{"formula": "gas-phase EI fragmentation TaF5(PH3) + e⁻ → [TaF4(PH3)]⁺ + F + 2e⁻", "xc": "B2GP-PLYP-D3(BJ)//ωB97X-D3(BJ)", "remark": "not checked against measurements", "thermodynamic threshold energy at 0 K [eV]": 12.76}
{"formula": "O–Si bond scission of SiO* to O* + Si* over the Si termination of tetragonal MoSi2(112)", "xc": "rev-vdW-DF2", "O-Si bond length in the transition state (breaking bond) [Å]": 2.95, "magnitude of the TS imaginary frequency with the slab atoms held fixed [cm^-1]": 57, "q_Bader(ads) at the TS [e]": -1.44, "ΔE_ZPE‡ for the forward reaction [eV]": -0.02}
{"formula": "α-Si3N4", "sg": "P31c", "case": "C on Si's site, on the 6c site with 4 N neighbours at a mean 1.74 Å", "xc": "r2SCAN with HSE06 band edges", "ZPL for capture of a valence-band hole (initial charge state -1) [eV]": 4.40, "lattice relaxation energy for hole capture by the -1 charge state [eV]": 1.10, "mean energy of the phonons coupled to hole capture by a centre of charge -1 [meV]": 74, "Huang–Rhys factor S (lower bound, hole capture, q = -1)": 14.9, "classical activation energy for non-radiative capture of a hole by the defect with charge -1 [eV]": 2.48, "full width at half maximum of the emission band at 300 K for hole capture at charge -1 [eV]": 0.71}
{"formula": "diamond cubic silicon", "sg": "No. 227", "case": "Al-Au pair (Al_Si–Au_Si), charge -1, spin 1/2, about Cs symmetry, nucleus: Si with 4 Si at 2.36 Å, 3.82 Å from the atom with the most spin, mean of 2 alike", "xc": "DD-PBE0 on HSE06 geometries", "Voronoi spin population of the atom [electrons]": 0.031}
{"formula": "gaseous SeI⁺", "case": "triplet, cation of: selenium monoiodide", "xc": "ωB97M-V//ωB97X-D3(BJ)", "remark": "the singlet is spin-contaminated, so the true gap is probably about twice this", "singlet–triplet electronic energy gap (E_S − E_T) [eV]": 0.27}
{"formula": "Ru(0001)-p(2×2)-O (θ = 1/4, hcp sites)", "case": "surface O atom (bonded to Ru, and to Si of the adsorbate; 0.8 Å above the adsorbate-free surface's top heavy atom) beside reacted SiHCl3 (split into Cl2Si (on O and Ru), H (on Ru) and Cl (on Ru)), coverage 0.99 × 10¹⁴ cm⁻²", "xc": "r2SCAN on r2SCAN+rVV10 geometries", "remark": "other products may be lower", "Q_Bader of O (ground state) [e]": -1.31, "q_Bader(O) with the core hole (hole charge included) [e]": -0.85}
{"formula": "amorphous SiO2 surface with an OH density of 4.1 nm⁻²", "case": "Mo(CO)6 adsorbed on a full inhibitor layer of trimethoxy(propyl)silane (bound by Si(nPr)(OMe)3 + H* → SiC5H13O2* + CH4O; 2.8 per nm²), less one molecule per cell,, 1.45 nm² periodic slab model", "xc": "r2SCAN+rVV10", "remark": "one patch of a glass that a learned potential made; the slab has a lower form", "nearest-neighbor distance from the molecule's C to surface O [Å]": 2.87, "z(Mo, precursor) − z(top heavy atom, undisturbed layer) [Å]": -0.8, "net molecular charge in the adsorbed state (Bader partitioning) [e]": -0.04}
{"formula": "monoclinic Ga2O3 (β phase, C2/m) with a substitutional Zr density of 9.5×10²⁰/cm³ (2.5% of the Ga lattice sites)", "case": "uncharged dopants in a regular array, each next to 6 oxygen atoms, r2SCAN lattice as before doping, SOC ignored", "xc": "LAK on r2SCAN geometries", "remark": "the same calculation in HSE06 missed its lab check", "a-axis optical effective mass of the pure host with the Fermi level rigidly shifted to give the same electron density [m_0]": 0.436, "optical effective mass along b of the undoped host in the rigid-band approximation at the same electron concentration [m_0]": 0.425, "optical mass m*_opt normal to the ab plane (undoped host, rigid bands, same electron concentration) [m_0]": 0.419}
{"formula": "YNi3Ga2", "sg": "No. 191", "case": "geometry optimized at the r²SCAN level", "xc": "PBEsol", "ρλ along the a axis at constant λ [×10⁻¹⁶ Ω m²]": 39.1, "ρλ along the c axis at constant λ [×10⁻¹⁶ Ω m²]": 6.47, "product of bulk resistivity and electron mean free path ρ_0λ (constant λ, conductivity averaged over directions) [×10⁻¹⁶ Ω m²]": 14.6}
{"formula": "bare W(110)", "case": "reaction [C4H11OSi]* + Hf(NMe2)4 → NMe2* + [C4H11OSi]Hf(NMe2)3* (Hf(NMe2)4 = tetrakis(dimethylamido)hafnium) at a full inhibitor layer of methoxytrimethylsilane (bound by SiMe3(OMe) → SiC4H11O* + ½ H2; 2.7 per nm²), 1.48 nm² cell, gas at 10 Pa", "xc": "transition-state theory on r2SCAN+rVV10", "remark": "not checked against measurements; an unconfirmed saddle; with estimated vibrations", "log10 of the forward prefactor in s⁻¹ at 250 °C, with the adsorbed state as the initial state": 8.5, "decadic logarithm of the rate coefficient in s⁻¹ for reaction out of the adsorbed state at 250 °C": -7.2}
{"formula": "gallium arsenide", "sg": "No. 216", "case": "(111) ISF, 3% out-of-plane tensile strain, with work against the resulting constant stress counted in the energy", "xc": "LDA on r2SCAN geometries", "remark": "not checked against measurements", "planar fault energy [mJ/m²]": 40.7}
{"formula": "GdScO3 in its perovskite form", "case": "(001) film at +3% biaxial strain, space group Cc, pseudocubic axes a ≤ b", "xc": "LDA", "remark": "the same calculation in r2SCAN+rVV10 missed its lab check; r2SCAN+rVV10 missed a lab check of how strain shifts anatase's soft mode", "polar soft-mode frequency ω_SM along a [cm^-1]": 286, "frequency of the soft mode polarized along b [cm^-1]": 286, "soft-mode wavenumber along c [cm^-1]": 195, "soft-mode dielectric strength normalised to the sum over all polar phonons (E ∥ a)": 0.22, "soft-mode dielectric strength normalised to the sum over all polar phonons (E ∥ b)": 0.25, "soft-mode fraction of the ionic dielectric tensor component ε_ion,cc": 0.17}
{"formula": "Zr(NMe2)4 adsorbed on amorphous Al2O3 with 7.2 F per nm²", "case": "undissociated, 0.45 molecules/nm²", "xc": "r2SCAN+rVV10", "remark": "one small patch, and a learned potential made the glass; the surface is metastable, as it has a lower form; a bond of the surface opens", "surface distortion energy [eV]": 2.61, "deformation energy of the adsorbate [eV]": 1.91, "interaction energy of the deformed adsorbate and surface [eV]": -7.66, "adsorption energy contribution from nonlocal vdW correlation [eV]": -0.83}
{"formula": "Si32P4O74 model of phosphosilicate glass with one phosphorus atom per eight silicon atoms", "case": "reaction P-O + H2O → P-OH + H-O of one molecule with one P-O bond, at one 1.58 Å bond picked for a low transition state and for a low product, with the attacked P bonded to 4 O, and the leaving O to 1 P and 1 Si at an angle of 147° to the bond", "xc": "PBE0-D3(BJ) on r2SCAN+rVV10 geometries", "remark": "the same calculation in r2SCAN+rVV10 missed its lab check on reaction energies; the glass is a bond-switching model; other bonds change too", "energy change on reaction, starting from the free gas and the gas-free glass (negative when favoured) [eV]": -0.76}
{"formula": "amorphous In-Zn-O with In:Zn = 1:3", "case": "Zn atom (bonded to 4 O at 1.87 to 2.05 Å), pristine structure from quench run 3", "xc": "r2SCAN", "remark": "such values missed their lab check; a learned potential made the glass", "⁶⁷Zn C_Q [MHz]": -27.1, "η (EFG)": 0.67}
{"formula": "amorphous In-Ga-Zn oxide (In:Ga:Zn = 1:3:6)", "case": "O atom (bonded to 1 Ga and 3 Zn; 3.31 Å from the defect) at interstitial H (charge +1; as a hydroxyl; nearest metals Zn at 2.5 Å, Zn at 2.5 Å, Zn at 2.5 Å, In at 2.6 Å and Zn at 3.1 Å)", "xc": "r2SCAN", "remark": "not checked against measurements; a learned potential made the glass; without the cell's charged background, about 0.2 eV higher per unit of positive charge; with the core hole its sign may differ", "initial-state O 1s core-level binding energy shift relative to the O average in the defect-free film [eV]": 0.64, "initial-state O 1s core-level shift (CLS) from the same atom's binding energy in the pristine structure [eV]": 0.09}
{"formula": "SiH2Cl2 on the bare (110) surface of rutile TiO2", "case": "coverage 0.87 per nm², reacted: split into SiHCl2 (on O and Ti) and H (on O), 1 Si-H bond opened", "xc": "HSE06-D3//r2SCAN+rVV10", "remark": "not checked against measurements; electrons probably enter the slab's conduction band, so it's sensitive to the cell and method; depends on the slab's thickness; other products may be lower", "energy of reactive adsorption from the gas phase, negative for exothermic adsorption [eV]": -1.56}
{"formula": "amorphous phase of InGaZnO4 (270 K/ps quench)", "case": "O atom (bonded to 1 In, 1 Ga and 2 Zn; 3.77 Å from the defect) at an O vacancy holding one H (charge -1; as H on metal; the missing O was bonded to 2 In and 2 Ga; nearest metals Ga at 1.8 Å, Ga at 2.3 Å, In at 2.5 Å, Zn at 3.4 Å and In at 3.5 Å)", "xc": "LAK on r2SCAN geometries", "remark": "such values missed their lab check; a learned potential made the glass; the structure isn't a minimum in HSE06; it may ionize in a larger cell; metals trap two of the electrons, and in HSE06 such forms are almost never as stable as charge +1; includes a lasting rearrangement of the glass; the sign means little, as η is near 1", "electric quadrupole coupling constant C_Q of the O-17 nucleus [MHz]": 2.07}
{"formula": "substrate-free alpha-Ga2O3 film (R-3c corundum) with (11-20) orientation and 5 layers of cations", "case": "5.0 x 5.0 x 13.4 Å reference cell for hkl, uncovered surfaces", "xc": "r2SCAN on r2SCAN+rVV10 geometries", "remark": "not checked against measurements", "surface energy σ (mean of both faces) [J m-2]": 1.62, "energy relative to the bulk β (C2/m) phase [meV per cation]": 420.2, "energy of the crystal that it was cut from relative to the bulk β (C2/m) phase [meV per cation]": 28.6, "magnitude of the vacuum potential step across the slab [eV]": 0.01}
{"formula": "Cl adsorbed on the Co/Si-terminated CoSi(100) surface with 16.6 preadsorbed Si atoms per nm²", "case": "periodic surface cell of 1.56 square nanometres", "xc": "r2SCAN+rVV10//rev-vdW-DF2", "remark": "the same calculation in rev-vdW-DF2 missed its lab check on clean surfaces; the surface itself rearranges; the layer rearranges into a lower form than its reference; the slab's lower magnetic state isn't used", "adsorption energy E_ads (negative = bound) [eV]": -4.31}
{"formula": "gas-phase reaction NbI2 → NbI + I", "xc": "PBE0-D3(BJ)", "remark": "not checked against measurements", "bond dissociation enthalpy, ΔH_298 [kJ mol⁻¹]": 337.0, "entropy of reaction at 298 K and 1 bar [J/(mol K)]": 114}
{"formula": "layered hexagonal AlN doped with 20.8 cat% B, held flat", "case": "zero stress, one Al38B10N48 special quasirandom structure (SQS)", "xc": "LDA", "remark": "the same calculation in HSE06 missed its lab check", "theoretical VBM–CBM gap (counting any defect levels) [eV]": 3.26}
{"formula": "freestanding (001)-oriented HfO2 thin film 6 cation layers thick, cut from the ferroelectric orthorhombic Pca2_1 phase", "case": "spontaneous polarization along c, (1×2) supercell, 1 O²⁻/52 Å² shifted from the − face to the + face", "xc": "one-shot HSE06 on r2SCAN+rVV10 orbitals and geometries", "remark": "not checked against measurements", "surface energy σ (mean of both faces) [J m-2]": 1.88, "energy with respect to the bulk monoclinic (P21/c) phase [meV per cation]": 583.0, "ΔE_bulk of the parent phase relative to the m-phase (P21/c) [meV per cation]": 71.9}
{"formula": "DB_Si (Si2O back-bond configuration) with added H near the Al2O3/Si(001) interface", "case": "depth 0.6 Å in the Si, lower (001) face against Al2O3, interface 2", "xc": "HSE06", "remark": "one site in one model; a lower structure may be missing; this method missed its lab check", "passivation energy relative to H2 molecules (negative if exothermic) with the Fermi level at Si midgap [eV]": -1.17}